Calculated properties

Q: What does HISS give for a 2D form of NiO₂ (parallel-stacked bilayer with O directly above non-interfacial O)?
A: The computed smallest direct gap is 3.667 eV.

Q: What does r2SCAN give for ordered Hf₂CrZn₀.₅Cd₀.₅ [Pmmm] (m/n superlattice, m = 2, n = 2)?
A: The computed band gap is 0.00 eV.

Task: estimate the vdW-DF2 result for ordered SrYO₂I₀.₅Br₀.₅ [P4mm] (m/n superlattice, m = 2, n = 2) (remark: doubtful: it includes the strain energy of another functional's geometry).
Answer: formation energy -3.23 eV/atom

Q: What does PET-MAD-S 1.6 (machine-learned potential) give for Nb₄Pt [R3̄m]?
A: The shear modulus (Hill average) is 46.68 GPa, the Young's modulus (Hill average) is 127.6 GPa, the elastic constant C11 is 227.2 GPa, the elastic constant C12 is 135.3 GPa, the elastic constant C13 is 112.4 GPa and the elastic constant C33 is 258.5 GPa.

Q: What does r2SCAN give for NiAgIn4 [P4/mbm] (2 + 2 superlattice)?
A: The density is 8.498 g/cm³, the mean distance to the nearest neighbour is 2.775 Å, the lattice constant a is 6.616 Å, the lattice constant c is 11.18 Å, the mean distance from Ag to its 10 nearest neighbours is 2.905 Å and the mean distance from Ni to its 10 nearest neighbours is 2.764 Å.

Q: What does HSE06 give for Mo₂NiPt [Pmm2] (m/n superlattice, m = 1, n = 1)?
A: The computed band gap is 0.00 eV.

Task: estimate the HISS result for Al₃Hf₂Os [P6₃/mmc].
Answer: computed band gap 0.00 eV

Task: estimate the vdW-DF result for CsRb3Pt2Sb4 [Amm2] (remark: doubtful: it includes the strain energy of another functional's geometry).
Answer: formation energy -0.54 eV/atom

Q: What does HSE06 give for AgAlPd₂ [P4/mmm]?
A: The formation energy is -0.75 eV/atom.

Q: What does r2SCAN give for hcp Lu?
A: The lattice constant a is 3.505 Å, the lattice constant c is 5.451 Å, the density is 10.02 g/cm³, the mean distance to the nearest neighbour is 3.394 Å and the mean distance from Lu to its 12 nearest neighbours is 3.450 Å.
As measured, it has a = 3.5, c = 5.5 Å (hcp) and a density of 9.85 g/cm³ (at STP).

Task: estimate the HSE06 result for ordered Ba₀.₅Sr₀.₅MgO₄ [C2] (m/n superlattice, m = 1, n = 1).
Answer: density 4.313 g/cm³, mean distance to the nearest neighbour 1.756 Å, lattice constant a 6.546 Å, lattice constant b 3.884 Å, lattice constant c 12.17 Å and β of the conventional cell 92.45 °

Q: What does BEEF-vdW give for HfNTiZr [Cm] (m/n superlattice, m = 2, n = 2)?
A: The density of states within about 0.4 eV of the Fermi level is 0.754 states/eV per atom.

Task: estimate the MACE-MPA-0 (machine-learned potential) result for Co₂LaSi₂Zr [P3̄m1].
Answer: bulk modulus 116 GPa

Task: estimate the r2SCAN result for ordered PdPtSi₀.₅Ge₀.₅ [P3m1] (m/n superlattice, m = 1, n = 1).
Answer: density of states within about 0.4 eV of the Fermi level 0.296 states/eV per atom

Task: estimate the PBEsol result for CoLaNi [Imma].
Answer: formation energy -0.16 eV/atom

Task: estimate the PBEsol result for CoIr₂Mo [P4/mmm].
Answer: density of states within about 0.4 eV of the Fermi level 0.967 states/eV per atom, shear modulus (Hill average) 192.2 GPa, Young's modulus (Hill average) 484.9 GPa, elastic constant C11 541.7 GPa, elastic constant C12 237.4 GPa and elastic constant C13 239.4 GPa

Q: What does r2SCAN give for Sr2Y2Cu2SeSTe4 [Amm2]?
A: The hole mass (harmonic mean over directions) is 0.389 m_e.

Q: What does HSE06 give for MnCo2Sn [P4/mmm]?
A: The density of states within about 0.4 eV of the Fermi level is 0.413 states/eV per atom, the spin polarisation near the Fermi level is -38.44 % and the largest spin moment on one atom is 4.045 μB.
When MnCo2Sn (L2_1, Fm-3m) is measured, the ordered moment is 4 μB (for Mn).

Task: estimate the EV93 result for C₂CuN₃ [Cmcm] (remark: doubtful).
Answer: hole mass (harmonic mean over directions) 1.109 m_e

Task: estimate the HSE06 result for 1T-MnSe₂.
Answer: net magnetic moment 1.00 μB/atom
In the lab, MnSe2 (P-3m1) shows a saturation moment per atom of 1.3 μB (monolayer, film, approximate, MBE-grown on GaSe-seeded GaAs).

Q: What does rev-vdW-DF2 give for Mo₂Se₄Te₄TiV [P3m1] (m/n superlattice, m = 1, n = 1)?
A: The computed band gap is 0.00 eV.

Task: estimate the r2SCAN result for K₂Na₂PoTe [P4mm] (m/n superlattice, m = 1, n = 1).
Answer: median energy of the optical transitions 5.017 eV

Task: estimate the r2SCAN+D3(BJ) result for SSe₃SnZr [Cm].
Answer: volume 25.5 Å³/atom

Task: estimate the vdW-DF-cx result for LaRhIn2 [Cmcm].
Answer: density of states within about 0.4 eV of the Fermi level 0.479 states/eV per atom